At the rev-vdW-DF2 level, Ru(dmpd)2 adsorbed on Ru(0001) precovered with 1.3 dmpd per nm² (1.59 nm² cell, dmpd: 2,4-dimethylpentadienyl) shows a closest C(ads)–Ru(surf) contact of 2.18 Å, a d_max(Ru-C) within the adsorbate of 2.21 Å, a largest C-C bond length inside the adsorbate of 1.52 Å and a carbon–hydrogen bond length in the adsorbate of 1.15 Å.